First-principles data

La₂Cr₂O₃Se₂ (space group I4/mmm, No. 139) / PBEsol (remark: not the ground state; without LO-TO splitting) / ω_max(Γ): 444 cm-1
Zr₆GaSi (space group Pm3̄, No. 200) / PET-OMat-S (machine-learned potential) / longitudinal acoustic velocity (polycrystalline average): 4.754 km s⁻¹ / transverse wave speed cT in a polycrystalline solid: 2.384 km s⁻¹ / elastic Debye temperature θD: 291.1 K
CoSiSO2 (space group Pmc21), at 4 GPa / r2SCAN+rVV10 / volume: 11.1 Å3/atom
LiCuGa₂Se₄ (space group I4̄, No. 82), +0.75% uniaxial strain along [110] / HSE06 / computed direct band gap: 2.095 eV
TiTaB2 (space group Amm2) / PBEsol / frequency of the lowest Γ-point optical mode (negative values denote imaginary frequencies): 256.0 cm-1 / electron-phonon coupling constant λ: 0.283 / 300 K electron mean free path: 9.955 nm
Cu₃Au₂Sn (space group C2/m, No. 12) / r2SCAN / frequency of the lowest Γ-point optical mode (negative values denote imaginary frequencies): 68.47 cm-1
Ba3Lu4O9 (space group R32) / SevenNet-0 (machine-learned potential) / Voigt–Reuss–Hill shear modulus: 54.61 GPa / polycrystalline Young's modulus (Hill): 140.3 GPa / C11: 197.1 GPa / C12: 80.71 GPa / C13: 51.06 GPa / C33: 215.2 GPa
Au₂In₂Sb (space group P3̄m1, No. 164), -4.5% uniaxial strain along [11-20] / HSE06 / frequency of the lowest Γ-point optical mode (negative values denote imaginary frequencies): 49.66 cm-1
Ti2TaMo3 (space group Cmmm), +2% uniaxial strain along [100] / HISS / volume: 15.8 Å3/atom
Cu₃O (space group P3̄1m, No. 162), at 3 GPa / r2SCAN / volume change: -1.771 %
InGaAl₂N₄ (space group P4̄2m, No. 111), at 10 GPa / N12 / computed direct band gap: 2.409 eV
Ca4AsP11 (space group P1) / PBEsol / frequency of the lowest Γ-point optical mode (negative values denote imaginary frequencies): 54.49 cm-1
Cd₄Mg₃Se₂Te₅ (space group R3m, No. 160) / HSE06 / me*: 0.16 mₑ
CsPbO6I (space group P312), at 20 GPa / revPBE0 / computed direct band gap: 3.365 eV
BaSrSc₂Te₆ (space group Cm, No. 8) / HSE06 / computed bandgap: 1.74 eV
Y2NiGa (space group P4/mmm) / PBEsol / bulk elastic modulus: 81 GPa
Ga₃AlPN₃ (space group Pm, No. 6) / r2SCAN+D3(BJ) / computed bandgap: 0.25 eV
AlBAs₂ (space group P4̄m2, No. 115), +1.5% biaxial strain in the (001) plane / r2SCAN / ΔE vs. the undeformed cell: 4.526 meV/atom / mean in-plane normal stress in the tension-positive convention: 2.615 GPa
MgPd₂Ga (space group P4/mmm, No. 123) / r2SCAN (remark: doubtful: it relaxed to a cell whose proportions differ from the given one's by over 8%) / elastic Debye temperature θD: 273.0 K
A7 Sb / PET-OMAD-S (machine-learned potential) / frequency of the lowest Γ-point optical mode (negative values denote imaginary frequencies): 90.57 cm-1
Mg₂SeTe (space group P3m1, No. 156) / optB88-vdW / computed direct band gap: 1.832 eV
Zr₃Co₂In₃ (space group P6̄2m, No. 189) / r2SCAN (remark: without LO-TO splitting) / ω_max(Γ): 214 cm-1
BaAuO₂ (space group P6₃/mmc, No. 194), +3.38% shear strain between [0001] and [11-20] / PBEsol (remark: without LO-TO splitting) / ω_max(Γ): 692 cm-1
MoP (space group P6̄m2, No. 187), +3.6% shear strain between [11-20] and [0001] / rSCAN / density of states within about 0.2 eV of the Fermi energy: 0.382 states/eV per atom / mean carrier speed at the Fermi energy: 6.299 10⁵ m/s
C16 Zr₂Ni / PBEsol+DMFT / largest long-lived d-shell local moment in the paramagnetic state: 0.032 μB / largest instantaneous d-shell moment m_inst: 1.038 μB / m*/m_band: 1.048
BeCd₃Se₄ (space group P4̄3m, No. 215) / r2SCAN / maximum phonon frequency at Γ (simulation cell): 414.1 cm-1
CaLaNi₂Si₄ (space group Amm2, No. 38), +1% biaxial strain in the (100) plane / SevenNet-l3i5 (machine-learned potential) / frequency of the lowest Γ-point optical mode (negative values denote imaginary frequencies): 73.73 cm-1
BaInPdCd (space group R3m) / MACE-MPA-0 (machine-learned potential) (remark: without LO-TO splitting) / ω_max(Γ): 139 cm-1
Cr3Ga (space group Fm-3m) / HSE12 / computed bandgap: 0.00 eV
La₂CaTiO₆ (space group R3̄, No. 148), on the lattice of La2PbTiO6 / HSE06+BSE (remark: doubtful) / binding energy of the lowest zero-momentum exciton: 1.130 eV / lowest dipole-allowed exciton energy: 3.820 eV / BSE refractive index at 589 nm: 2.161
Mg₂C₃ (space group C2/m, No. 12), +1.5% biaxial strain in the (100) plane / PBEsol / ΔE vs. the undeformed cell: 2.074 meV/atom / mean in-plane normal stress in the tension-positive convention: 1.999 GPa
CsRb₄Cl₅ (space group Immm, No. 71) / PBEsol / bulk elastic modulus: 16 GPa